DFT results

Formula	Symmetry	Theory	Remark	Heat of formation [eV per atom]
PdNi₃Ge₂	P4mm, no. 99	HSE06 hybrid DFT	doubtful: it includes the strain energy of another functional's geometry	-0.42
ScPd₆Sn₂	P6̄2m, no. 189	r²SCAN-L	-	-0.57